Compound; Symmetry; Functional; Remark; Hole mass (harmonic mean over directions) [m_e]
Li7O2Cl3; I4/mmm; DFT-PBEsol; doubtful; 1.570